Simulation summary

Formula; Case; Method; Remark; ⁶⁹Ga A-tensor eigenvalue of least magnitude [MHz]; ⁶⁹Ga principal hyperfine coupling constant (second largest in magnitude) [MHz]; Largest-magnitude principal value of the ⁶⁹Ga hyperfine tensor [MHz]
wurtzite GaN; In-Li pair (In(Ga)–Li(Ga)), charge -1, spin 1/2, about Cs symmetry, nucleus: Ga with 4 N at 1.88 to 1.97 Å, 3.85 Å from the atom with the most spin, mean of 2 alike; hybrid DFT (HSE06); the isotropic part lacks core polarization; -8.06; -8.90; -9.13
beta-Ga2O3; Zn-Li pair (Zn(Ga)–Li(i)), charge +1, spin 1/2, on the Ga site with 4 O at a mean 1.84 Å, about C1 symmetry, nucleus: Ga with 4 O at 1.82 to 1.88 Å, 3.12 Å from the atom with the most spin; hybrid DFT (HSE06); the isotropic part lacks core polarization; -32.0; -33.7; -34.5